Simulation summary

compound; system; method; remark; result
gas-phase reaction Ti(OMe)4(NH3) → Ti(OMe)4 + NH3; -; a collision-limit estimate on ωB97M(2)//PBE0-D3(BJ); "not checked against measurements; at the collision or kT/h limit"; log10(k∞,max/s⁻¹) at 400 °C 13.1
a-InGaZnO4 (cooling rate 270 K/ps); "Zn atom (bonded to 4 O; 2.74 Å from the defect) at an O vacancy (charge +2; the missing O was bonded to 1 In, 1 Ga and 2 Zn; nearest metals Ga at 2.2 Å, In at 2.4 Å, Zn at 2.7 Å, Zn at 2.9 Å and Ga at 3.3 Å)"; LAK on r2SCAN geometries; "such values missed their lab check; a learned potential made the glass"; ⁶⁷Zn quadrupolar coupling constant C_Q -30.5 MHz
zincblende AlSb; Ge_Al, charge +1, no free-carrier scattering; r2SCAN + T-matrix and Boltzmann transport; "this method missed its lab check on dopants that give free carriers; the defect's scattering is probably a little low"; "κL at 300 K with 1 × 10¹⁷ defects/cm³ 62.8 W/mK; lattice thermal conductivity κL (300 K, 1e18 defects/cm³) 62.4 W/mK; 300 K lattice thermal conductivity at a defect density of 1E19 cm-3 59.0 W/mK; κph (T = 300 K, N_def = 1 × 10²⁰ cm⁻³) 42.3 W/mK; κph (T = 300 K, n_def = 1 × 10²¹ cm⁻³) 18.7 W/mK"
amorphous HfO2 bearing 6.7 OH per nm², with adsorbed SiCl2; coverage 0.84 per nm², intact; rev-vdW-DF2//r2SCAN+rVV10; "not checked against measurements; one small patch, and a learned potential made the glass; a bond of the surface opens"; electronic adsorption energy ΔE_ads, exothermic negative -1.76 eV
a perfect crystal of bcc Mo; pulled normal to (112) at 0 K with the lateral lattice held and no shear, in its smallest cell, which allows no slip, tension positive; RPBE; -; "stress along the loading direction at 0% strain -0.2 GPa; stress along the loading direction at 3% strain 10.4 GPa; stress along the loading direction at 6% strain 18.6 GPa; stress along the loading direction at 9% strain 24.8 GPa; stress along the loading direction at 12% strain 29.5 GPa; stress along the loading direction at 15% strain 32.9 GPa"
a bilayer of α-In2Se3-type Ga2S3 (fourfold side down) on α-In2Se3-type Ga2S3 (fourfold side up) in AcBbA BcCaB stacking; sites lettered from the bottom, anions in capitals; r2SCAN+rVV10; not checked against measurements; "interlayer distance between facing atomic planes 3.187 Å; electrostatic potential offset between vacuum plateaus (top minus bottom) -5.0 mV; rigid-layer shear (C) mode frequency 15.5 cm⁻¹; interlayer breathing mode frequency in the rigid-layer approximation 28.6 cm⁻¹; atom-averaged electrostatic potential of the upper layer minus that of the lower layer -6.1 mV; bottom-to-top interlayer electron transfer Δn 0.41 ×10¹² cm⁻²"
HBr on α-cristobalite SiO2(101) with 2.4 trimethylsiloxy and 2.4 OH groups per nm²; coverage 0.61 per nm², intact; RPBE-D3//r2SCAN+rVV10; "not checked against measurements; one of several forms of this termination"; electronic adsorption energy ΔE_ads, exothermic negative -0.37 eV
Cu2O(100) model of the Cu native oxide, with 5.6 bridging OH sites per nm²; reaction MoCl5 → MoCl4* + Cl*, 1.43 nm² cell; HSE06-D3(BJ)//r2SCAN+rVV10; "r2SCAN+rVV10 missed its lab check on barriers; a lower path may exist; a spin crossing wasn't calculated; an electron probably moves on adsorption; includes a rearrangement of the surface; its electronic state is in doubt"; activation energy Ea referenced to the adsorbed state 0.49 eV
amorphous InGaZnO_x (In/Ga/Zn molar ratio 1/2/1); "O atom (bonded to 3 Ga; 3.42 Å from the defect) at an O vacancy holding two H (charge +2; as one H on metal and a hydroxyl; the missing O was bonded to 1 In, 2 Ga and 1 Zn; nearest metals Ga at 1.7 Å, Ga at 2.2 Å, In at 2.4 Å, Zn at 2.5 Å and Zn at 3.6 Å)"; HSE06 on r2SCAN geometries; "such values missed their lab check; a learned potential made the glass"; oxygen-17 quadrupolar coupling C_Q 6.19 MHz
Ta(CH3)3(NH3)Cl2* dissociation into Ta(CH3)3Cl2* + NH3* on the nitrogen-terminated (10-11) surface of ε-TaN; -; harmonic transition-state theory on optB88-vdW//rev-vdW-DF2; "the same calculation in rev-vdW-DF2 missed its lab check on barriers; the barrier may be far too high, as the path may not begin at the reactant's lowest pose"; "log10 k_fwd (s⁻¹) at 200 °C 4.1; log10 k_fwd (s⁻¹) at 300 °C 5.9; log10 k_fwd (s⁻¹) at 400 °C 7.2; log10 kb (s⁻¹ per site, unit coverages) at 300 °C -4.9"
Ca/Ta co-substituted wurtzite AlN with cation-site fractions of 8.33% Ca and 4.17% Ta; stress-free, one quasi-random Al42Ca4Ta2N48 cell, lowest unconstrained path found for polarization reversal in 48 formula units; DFT-PBEsol; not checked against measurements; transition-state energy for polarization switching, relative to the initial polar state 67.7 meV per formula unit
amorphous Ga-Zn oxide (Ga:Zn = 1:5); "Ga atom (with a share of the trapped electrons; neighbours O at 1.84, 1.89 and 1.96 Å; nearest metal Zn at 2.35 Å; 3.86 Å from the defect) at interstitial H (charge -1; as a hydroxyl; nearest metals Zn at 2.4 Å, Zn at 2.4 Å, Zn at 2.4 Å, Ga at 2.9 Å and Zn at 2.9 Å)"; LAK on r2SCAN geometries; "such values missed their lab check; a learned potential made the glass; metals trap two of the electrons, and in HSE06 such forms are almost never as stable as charge +1"; "⁷¹Ga quadrupolar coupling constant C_Q -26.2 MHz; asymmetry parameter of the nuclear quadrupole interaction 0.48"